Computed values

cubic perovskite rubidium tantalate; r²SCAN; effective mass of electrons: 0.42 mₑ